Hf2Sn3S4Se6 (P3m1, No. 156); r2SCAN+D3(BJ); electron effective mass 0.51 electron masses